Calculated properties

Within r²SCAN, Ti4C3P [R-3m] is found to have a density of 4.72 g/cm³, an energy above competing phases of 40 meV/atom, a cohesive energy of 6.64 eV/atom and a states at Fermi level of 0.22 per eV per atom.
Zn5TeSe4 [R3m] was studied in r²SCAN, where its density equals 5.36 g/cm³, its energy above competing phases equals 19 meV/atom and its cohesive energy equals 2.74 eV/atom.
Na4Sc3InSi8O24 [P2] was studied in r²SCAN, where its density equals 3.44 g/cm³, its energy above competing phases equals 1 meV/atom and its cohesive energy equals 6.14 eV/atom.
BaIn2Te4 [Cccm] was studied in r²SCAN, where its density equals 5.33 g/cm³, its energy above competing phases equals -54 meV/atom and its cohesive energy equals 3.26 eV/atom.
Within r²SCAN, LiRh4Al3 [I4/mmm] is found to have a density of 8.04 g/cm³, an energy above competing phases of -9 meV/atom, a cohesive energy of 5.26 eV/atom and a states at Fermi level of 0.24 per eV per atom.
Within r²SCAN, Lu2H3 [P42/mcm] is found to have a density of 9.34 g/cm³, an energy above competing phases of 30 meV/atom, a cohesive energy of 3.79 eV/atom and a states at Fermi level of 0.23 per eV per atom.
BiGa7(BF4)8 [I-42m] was studied in r²SCAN, where its density equals 3.00 g/cm³, its energy above competing phases equals 73 meV/atom and its cohesive energy equals 4.61 eV/atom.
Rb2LiSbCl6 [Fm-3m] was studied in r2SCAN+rVV10, where its density equals 3.12 g/cm³, its energy above competing phases equals 17 meV/atom and its cohesive energy equals 3.18 eV/atom.
Na3Fe5O9 [C2/c] was studied in r2SCAN+rVV10, where its density equals 3.90 g/cm³, its energy above competing phases equals 11 meV/atom and its cohesive energy equals 4.93 eV/atom.
Er5NiPb3 [P63/mcm] was studied in r²SCAN, where its density equals 10.80 g/cm³, its energy above competing phases equals 11 meV/atom and its states at Fermi level equals 0.71 per eV per atom.
Within r²SCAN, Mg3Ta2Al18 [Fd-3m] is found to have a density of 3.83 g/cm³, an energy above competing phases of -2 meV/atom, a cohesive energy of 3.86 eV/atom and a states at Fermi level of 0.33 per eV per atom.
Within HSE, ScMo2O6 [P42/mnm] is found to have a density of 5.41 g/cm³ and an energy above competing phases of 72 meV/atom.
Within r²SCAN, IrB [P-6m2] is found to have a density of 15.67 g/cm³, an energy above competing phases of 46 meV/atom, a cohesive energy of 6.87 eV/atom and a states at Fermi level of 0.41 per eV per atom.
Within r²SCAN, CoRu6Al [P4/mmm] is found to have a density of 10.80 g/cm³, an energy above competing phases of 219 meV/atom, a cohesive energy of 5.72 eV/atom and a states at Fermi level of 1.04 per eV per atom.
Within r²SCAN, SrLuCuS3 [Cmcm] is found to have a density of 5.55 g/cm³, an energy above competing phases of -46 meV/atom and a cohesive energy of 5.07 eV/atom.
CaRhBi [Pnma] was studied in r²SCAN, where its density equals 8.43 g/cm³, its energy above competing phases equals 21 meV/atom, its cohesive energy equals 3.92 eV/atom and its states at Fermi level equals 0.51 per eV per atom.